Calculated properties

Q: What does transition-state theory on ωB97M-V//r²SCAN+rVV10 give for the reaction Ge-H* + Zr(NMe2)4 → Ge-Zr(NMe2)3* + HNMe2 (ligand exchange on a hydrogen-ended surface) on germanium (100)-(2×1) surface, dimer dangling bonds each saturated by one H (A = 1.28 nm² per surface cell) (remark: not checked against measurements)?
A: The log10 of the rate constant in s⁻¹ from the adsorbed state at 100 °C is 6.1, the log10 of the rate constant in s⁻¹ from the adsorbed state at 200 °C is 7.5, the log10 of the rate constant in s⁻¹ from the adsorbed state at 300 °C is 8.4 and the log10 of the rate constant in s⁻¹ from the adsorbed state at 400 °C is 9.0.

Q: What does transition-state theory on r²SCAN+rVV10 give for the etch step Br2(g) → Br (on 1 O) + Br (on 1 Sn) (Br2 breaking its Br-Br bond) on bare rutile SnO2(110) (1.29 nm² cell) (remark: not checked against measurements; may be too low, as electrons may enter the slab's coarsely sampled conduction band; sensitive to the slab's thickness)?
A: The log10 of the rate constant in s⁻¹ for reaction from the adsorbed state at 25 °C is 7.1, the log10 of the rate constant in s⁻¹ for reaction from the adsorbed state at 250 °C is 9.3 and the log10 of the rate constant in s⁻¹ for reaction from the adsorbed state at 600 °C is 10.5.

Q: What does transition-state theory on HSE06-D3(BJ)//r²SCAN+rVV10 with a CCSD(T) cluster correction give for the etch step (*O)2SiF2 + HF(g) → (*O)SiF3 + *OH (HF breaking the Si-O back bond, with a neighbouring group of the surface as the proton's relay; once the site has reacted with 1 HF) on amorphous SiO$_2$ with a free OH density of 1.4 nm⁻² (cleavage of the 1.60 Å bond of the Si initially coordinated by F at 1.58 and 1.58 Å and O at 1.59 and 1.60 Å, cell area 1.45 nm²) (remark: r2SCAN+rVV10 missed its lab check on barriers; in some methods the barrier is that of a needless saddle; one patch of a glass that a learned potential made; one site of one small amorphous model; other bonds change too; the surface is metastable, as it has a lower form)?
A: The log10 of the rate constant in s⁻¹ for reaction from the adsorbed state at 25 °C is -12.5 and the log10 of the rate constant in s⁻¹ for reaction from the adsorbed state at 250 °C is -1.6.

Task: estimate the transition-state theory on rev-vdW-DF2//r²SCAN+rVV10 result for the reaction Ga(C2H5)2* → GaC2H5* + H* + C2H4(g) (β-hydride elimination; the group's β H atom goes to a surface Al atom that is three or more bonds from its site) at two bonded surface atoms (Al-H and As-Ga(C2H5)2) on AlAs (110) surface, otherwise clean (A = 1.36 nm² per surface cell) (remark: not checked against measurements).
Answer: log10(k/s⁻¹) at 400 °C 4.6, log10(k/s⁻¹) at 550 °C 6.1 and log10(k/s⁻¹) at 700 °C 7.1